Computed values

crystal & theory & remark & log10(k$_1$/s⁻¹), forward step, T = 200 °C & log10(k$_1$/s⁻¹), forward step, T = 300 °C & log10(k$_1$/s⁻¹), forward step, T = 400 °C & log₁₀(k_−1/s⁻¹), reverse step, per site with θ = 1 for each reacting adsorbate, T = 300 °C & log10 of the reaction probability per gas-surface collision at 300 °C \\
\hline
AlCl2F* → AlClF* + Cl* on the Al-terminated Al3Ta(110) surface & harmonic transition-state theory on r2SCAN+rVV10//rev-vdW-DF2 & the same calculation in rev-vdW-DF2 missed its lab check on barriers & 5.2 & 6.5 & 7.5 & 11.8 & 0.0 \\